Computed values

Crystal & Space group & Case & Theory & Remark & Result \\
\hline
interstitial H near the SiO$_{2}$/GaN(1$\bar{1}$00) interface & - & amorphous SiO$_{2}$ layer, 1.9 Å away from interface 2, bonded to 1 oxygen when the charge is +1 and to 1 silicon when it is -1 & hybrid DFT (HSE06) & one site in one model; its depth differs with its charge; this method missed its lab check & ε(+1/-1) − E$_{VBM}$, GaN 3.12 eV; depth of the (+1/-1) level below the GaN conduction band minimum 0.10 eV; ε(+1/-1) − E$_{VBM}$, a-SiO$_{2}$ 4.32 eV; E$_{c}$ − E(+1/-1), amorphous SiO$_{2}$ 3.15 eV \\
Co substituting for Ru at the Σ9 (221)[1-10] symmetric tilt grain boundary in CsCl-type RuAl & - & 3.75 solute atoms per nm² & DFT (PBEsol) & the functionals differ on the solute's moment & magnetic moment of the Co impurity 0.87 Bohr magnetons \\
Ag & Fm$\bar{3}$m & Cl$_\text{i}$ migration, p(Cl$_{2}$) = 1 bar, dilute-solution approximation, compound formation neglected & r2SCAN+rVV10 + harmonic transition-state theory on rescaled r2SCAN geometries and vibrations & not checked against measurements & common logarithm of the permeability coefficient in atoms per metre per second at 100 °C -14.1; common logarithm of the permeability coefficient in atoms per metre per second at 400 °C 0.2; common logarithm of the permeability coefficient in atoms per metre per second at 800 °C 6.9 \\
hydroxylated α-Al$_{2}$O$_{3}$(0001) surface with 15.3 nm⁻² of bridging OH & - & reaction O-H* + B(NMe2)3 → O-B(NMe2)2* + HNMe2 (first ligand exchange), simulation cell of area 1.37 nm² & HSE06-D3(BJ)//r2SCAN+rVV10 & - & slab LUMO energy relative to vacuum after the reaction step (any gaseous product removed) -0.79 eV \\
substitutional Sn at the Si site near the interface between SiO$_{2}$ and the polar faces of 4H-SiC & - & 1.2 Å into the amorphous SiO2 from interface 2, the C face, (000-1), of 4H-SiC against SiO2, at a site bonded to 1 C + 3 O & hybrid DFT (HSE06) & one site in one model & total spin magnetization in charge state 0 0.00 Bohr magnetons; Sn–O bond length, the shortest bond of the Sn atom, in charge state 0 1.893 Å; IAO atomic charge of Sn for the defect in charge state 0 1.67 e \\
Si-Si bond cleavage in Si(OH)F$_{2}$-SiH$_{3}$ (a cluster model of silicon) by HF in aqueous solution & - & 3 added explicit waters, c(etchant) = 1 mol/L, along the associative path & ωB97M-V/C-PCM//B3LYP-D4 & this method missed its lab check & Gibbs free energy of the product complex relative to the separated reactants at 25 °C -91.7 kJ mol⁻¹ \\
Ni diffusion along the (10-12)[1-210] symmetric tilt grain boundary in hcp Ru & - & - & RPBE & the same calculation in r2SCAN missed its lab check & excess energy of Ni on a substitutional site over the most favorable Ni configuration there 0.00 eV; energy difference between the substitutional Ni–vacancy pair on Ru sites and the most stable state of Ni there 1.34 eV; relative stability of the Ni interstitial/interstitialcy (energy above the lowest-energy Ni state there) 3.03 eV \\
Ni2Al3 & P-3m1 & (01-12) surface, D513 structure, 15.9 Å slab, relaxed in the 1×1 cell, cut between atomic planes 1.83 Å apart, with Ni and Al outermost on both sides, for the Ni atom 0.20 Å below the outermost atom & DFT (r2SCAN) & the indices depend on the axes' setting, which may be turned 180° about c from the usual one & outward displacement from the ideal bulk position -0.11 Å; in-plane shift Δr$_{∥}$ from the bulk lattice site 0.08 Å; Bader effective charge Q -2.37 e; minimum Ni-Al distance 2.4 Å \\
a free-standing (010) film of 6 cation layers cut from polar orthorhombic (Pca21) ZrO2 & - & polar axis c, 2×1 cell, bare, doped with 2 N for O and 1 O vacancy per 54 Å² cell, dopants in the second cation layer & r2SCAN+rVV10 & not checked against measurements; the doped film is only metastable; the k-mesh can miss a band edge & ionization energy (IE) on the side nearer the dopant atoms 7.60 eV; energy from the valence band maximum to the vacuum level at the far face 7.86 eV; electron affinity (E$_{vac}$ − E$_{C}$), near-dopant face 4.08 eV; electron affinity χ on the far side of the film 4.34 eV; calculated bandgap energy (counting any surface states) 3.52 eV \\
cuprite Cu$_{2}$O & - & hydrogen in an interstitial position, M$_{tot}$ = 1 μ_B at q = 0, M$_{tot}$ = 0 μ_B at q = -1, metastable state at q = -1 & DD-r2SCAN & such barriers missed their lab check, and real ones can be far lower & ΔE$_{b}$ for electron capture, q = 0 (classical, from potential energy curves along the configuration coordinate) 0.16 eV; Marcus barrier for electron capture in charge state 0 0.11 eV \\
hexagonal GaN & - & indium-vacancy pair (In$_\text{Ga}$–V$_\text{Ga}$), M$_{tot}$ = 2 μ_B at q = -1, M$_{tot}$ = 1 μ_B at q = -2, metastable state at q = -2 & hybrid DFT (HSE06) & the carrier changes its orbital on the way; from an extrapolated curve; such barriers missed their lab check, and real ones can be far lower & ΔE$_{b}$ for electron capture, q = -1 (classical, from potential energy curves along the configuration coordinate) 0.23 eV; hole capture barrier E$_{b}$ (classical, CCD, initial charge state q = -2) 1.38 eV \\
reaction Si$_{2}$H$_{6}$* → SiH$_{3}$SiH$_{2}$* + H* on Ni/Si-terminated NiSi(111) precovered with 1.9 (Cp) per nm² & - & A = 1.54 nm² & RPBE//rev-vdW-DF2 & not checked against measurements & energy change of the surface reaction, each species adsorbed on its own -1.33 eV \\
low-cristobalite SiO$_{2}$(101) (single-silanol coverage: 4.9 nm⁻²) & - & band of the Hf-O stretch of OH bonded to Ga and Hf (mixed with the skeletal bend at Ga bonded to two C and two O; one mode per cell) at the reacting site after the step Hf-O-H* + GaMe3 → Hf-O-GaMe2* + CH4 (earlier: HfCl4 binds at O-H and loses Cl as HCl, then H2O replaces the grafted group's Cl with OH, releasing HCl (three times)), simulation cell of 1.6 nm² & rev-vdW-DF2 & such values missed their lab check in r2SCAN+rVV10; the product may have lower forms & harmonic normal-mode frequency 535 cm-1 \\
gas-phase abstraction Ru(MeCp)2 + CH3 → Ru(cyclo[C(CH2)CHCHCHCH])(MeCp) + CH4 & - & - & transition-state theory with Eckart tunneling on PW6B95-D3(BJ)//ωB97X-D3(BJ) & not checked against measurements & log10 k$_{HPL}$ at 100 °C (k in cm³/molecule/s) -16.3; log10 k$_{HPL}$ at 200 °C (k in cm³/molecule/s) -15.7; log10 k$_{HPL}$ at 300 °C (k in cm³/molecule/s) -15.2; log10 k$_{HPL}$ at 400 °C (k in cm³/molecule/s) -14.8 \\
a Si vacancy near the interface of Si4O5N2 on Si(001) & - & 5.1 Å into the Si from interface 1, at a site bonded to 4 Si & hybrid DFT (HSE06) & one site in one model & total spin magnetization in charge state -1 1 Bohr magnetons; shortest Si···Si separation across the vacancy, charge state -1 2.56 Å; largest atomic Hirshfeld spin population, on Si, charge state -1 0.22 Bohr magnetons \\
adsorbate-free (111) surface of CoSi$_{2}$ with Si/Co/Si as its top three atomic layers & - & Ta atom (bonded to 5 F, and to Co and Si of the surface) of intact adsorbed TaF5, adsorbed at an areal density of 0.91/nm² & r2SCAN ΔSCF on r2SCAN+rVV10 geometries & its lab check passed, but had no case like this; partly dissociated, with a bond stretched by over 18%; its calibration, in a metal, may not carry over; less sure for a transition metal in a compound & binding energy of the Ta 4f7/2 photoemission line (zero at the Fermi level, calibrated using one measured line) 25.60 eV \\
reaction Al(N(CH3)2)3* → Al(N(CH3)2)2* + N(CH3)2* on Al-terminated θ-CuAl2(001) precovered with 21.9 Cu per nm² & - & A = 1.83 nm² & rev-vdW-DF2 & this method missed its lab check on clean surfaces' barriers; the surface itself rearranges; the layer has a lower arrangement that the search missed; the layer rearranges into a lower form than its reference; the layer is metastable & activation energy from the adsorbed reactant 0.71 eV \\
polar orthorhombic (Pca21) Hf$_{0.5}$Zr$_{0.5}$O$_{2}$ with Gd on 6.25% of the cation sites and compensating vacancies on 1.56% of the O sites & - & (001) film with ε$_{xx}$ = ε$_{yy}$ = +2% in the film plane, one Hf$_{15}$Zr$_{15}$Gd$_{2}$O$_{63}$ SQS supercell, homogeneous reversal via space group Pbcm, O atoms traversing the cation planes & DFT (PBEsol) & the same calculation in r2SCAN+rVV10 missed its lab check; real films switch at far lower fields & theoretical intrinsic coercivity from the steepest slope of the polarization-reversal path, forward 16.2 MV/cm; intrinsic coercive field from the maximum slope of the switching path, backward 15.7 MV/cm \\
a Si dangling bond (backed by three O) near the interface of SiO2 on Si0.5Ge0.5(001) strained to Si & - & 3.6 Å into the amorphous SiO2 from interface 2, total charge 0, reaction: Si-H + HF → Si-F + H2 & HSE06 + transition-state theory with a kT/h prefactor & one path at one site in one model; not checked against measurements & zero-point-corrected log10 of the reverse reaction rate in s⁻¹ at 125 °C -22.0; zero-point-corrected log10 of the reverse reaction rate in s⁻¹ at 400 °C -7.5 \\
cubic AlAs & - & aluminum-on-arsenic antisite defect, total magnetic moment 3 μB for q = +1 and 2 μB for q = 0 & HSE06 + one-dimensional multiphonon theory & the carrier changes its orbital on the way; from an extrapolated curve; such values missed their lab check badly, and real capture can be far faster & direct multiphonon hole capture cross-section at room temperature, charge state 0 1.4e-17 cm²; direct multiphonon hole capture cross-section at 150 K, charge state 0 1.7e-18 cm²; direct multiphonon hole capture cross-section at 450 K, charge state 0 6.1e-17 cm²; C$_{p}$ (300 K, direct multiphonon capture, defect charge q = 0 before capture) 1.7e-10 cm³/s; local Arrhenius activation energy of the cross-section for capturing a hole at charge 0, near 300 K 0.09 eV \\
8-formula-unit CaTiO$_{3}$ perovskite supercell with 2 Sr substituted for Ca and 2 Hf for Ti & - & single SQS, fully relaxed, space group Cc, pseudocubic a ≤ b ≤ c & DFT (PBEsol) & not checked against measurements & unit cell parameter a 3.859 Å; lattice parameter b 3.859 Å; unit cell parameter c 3.938 Å; formula-unit volume 58.62 Å3 \\
amorphous In-Ga-Zn oxide (In:Ga:Zn = 1:3:6) & - & Zn atom (bonded to 4 O at 1.92 to 2.00 Å), defect-free, quenched sample 8 & DFT (r2SCAN) & such values missed their lab check; a learned potential made the glass & ⁶⁷Zn C_Q 23.9 MHz; asymmetry η$_{Q}$ of the quadrupole coupling tensor 0.30 \\
H interstitial in an amorphous Ga-Zn mixed oxide (Ga:Zn = 1:5 by moles of metal) & - & 150-atom supercell, sample 2, E$_{F}$ at the CBM, referenced to ½H$_{2}$ & DFT (r2SCAN) & a learned potential made the glass; not checked against measurements & E$_{f}$ at the most stable site (q = +1) -1.44 eV \\
gaseous VH2 & - & name: vanadium dihydride & binary-encounter-Bethe (BEB) theory on Hartree-Fock orbitals with an ωB97M-V threshold & not checked against measurements; its ionization threshold is unsure & total electron impact ionisation cross-section at 10 eV 0.126 Å²; total electron impact ionisation cross-section at 12 eV 0.763 Å²; total electron impact ionisation cross-section at 15 eV 1.84 Å²; total electron impact ionisation cross-section at 20 eV 3.19 Å²; total electron impact ionisation cross-section at 30 eV 4.60 Å² \\
Ag substituting for Ti at the (113) twin boundary in C54 TiSi2 & - & 1.4 solute atoms per nm², with a the shortest axis and c the longest & DFT (r2SCAN) & not checked against measurements & minimum E$_{seg}$ with respect to an equivalent bulk TiSi$_{2}$ site (negative if bound) -1.60 eV \\
hexagonal GeO$_{2}$ & - & nitrogen-nitrogen pair (N$_\text{O}$–N$_\text{O}$), charge -1, spin 1/2, about C1 symmetry, nucleus: Ge with 3 O at 1.74 to 1.77 Å and 1 N at 1.81 Å, 1.81 Å from the atom with the most spin & PBEsol on HSE06 geometries & this charge is never the stable one; the isotropic part lacks core polarization & isotropic hyperfine coupling A$_{iso}$ of the ⁷³Ge nucleus 20.3 MHz; ⁷³Ge axial hyperfine parameter b (defined by A∥ = a + 2b) 0.45 MHz \\
BN & F$\bar{4}$3m & sulfur-sulfur pair (S$_\text{N}$–S$_\text{N}$), most favourable atomic arrangement for each defect charge & DFT (r2SCAN) & not checked against measurements & lowest principal elastic dipole moment at charge 0 (positive sign: defect expands the lattice) 47.2 eV; intermediate eigenvalue of the elastic dipole tensor in charge state 0 (positive for lattice expansion) 54.7 eV; largest principal value of the elastic dipole tensor in charge state 0 (positive for lattice expansion) 57.8 eV \\
AlRh & Pm$\bar{3}$m & randomly distributed substitutional Mg on Al sites, c = 25.0/100 per lattice site, or 50% relative to Al sites only & DFT (PBEsol) & - & typical spacing from one aluminum atom to the closest other aluminum atom 3.02 Å; typical nearest-neighbor distance from Al to Mg 3.01 Å; typical nearest-neighbor distance from Al to Rh 2.55 Å; typical spacing from one magnesium atom to the closest other magnesium atom 2.99 Å; typical nearest-neighbor distance from Mg to Rh 2.61 Å; typical spacing from one rhodium atom to the closest other rhodium atom 2.93 Å \\
bimolecular gas-phase exchange SiBr$_{4}$ + SiH$_{2}$Cl$_{2}$ → SiHBr$_{3}$ + SiHBrCl$_{2}$ & - & - & ωB97X-D3(BJ) & - & interatomic distance R(Si-H) of the newly created bond in the first product 1.47 Å; Mayer bond order between the newly bonded Si and H atoms in the first product 0.94; first product's Hirshfeld charge on silicon 0.28 e; interatomic distance R(Si-Br) of the newly created bond in the second product 2.19 Å; Mayer bond order (MBO) of the newly formed Si–Br bond in the second product 1.21; net charge on Si in the second product from Hirshfeld population analysis 0.33 e \\
Si vacancy with added 2 H near the interface of pseudomorphic Si0.75Ge0.25 on Si(001) & - & in the Si$_{0.75}$Ge$_{0.25}$, 3.4 Å away from interface 1 & HISS & one site in one model; one charge is only metastable; the same calculation in HSE06 missed its lab check & ε(-1/-2) − E$_{VBM}$, Si$_{0.75}$Ge$_{0.25}$ 1.39 eV \\
MgO & Fm-3m & Sc on Mg's site next to a vacancy of Mg, charge +1, spin 1, about C2v symmetry, nucleus: Mg with 6 O at 2.00 to 2.23 Å, 2.23 Å from the atom with the most spin, mean of 2 alike & PBEsol on HSE06 geometries & HSE06, which gave the structure, may spread the hole too far; the isotropic part lacks core polarization & isotropic HFCC of magnesium-25 1.43 MHz; b(²⁵Mg) = (A∥ − a)/2 -0.25 MHz \\
amorphous multicomponent oxide with In, Ga and Zn cations in a mole ratio of 5:1:6 & - & O atom (bonded to 1 In, 1 Ga and 2 Zn; to 1 In and 3 Zn without the defect; 2.80 Å from the defect) at interstitial H (charge -1; as a hydroxyl; nearest metals Zn at 2.4 Å, Zn at 2.4 Å, Zn at 2.4 Å, Ga at 2.6 Å and In at 2.7 Å) & LAK on r2SCAN geometries & such values missed their lab check; a learned potential made the glass; it may ionize in a larger cell; metals trap two of the electrons, and in HSE06 such forms are almost never as stable as charge +1; includes a lasting rearrangement of the glass & nuclear quadrupole coupling constant C_Q of ¹⁷O 2.36 MHz \\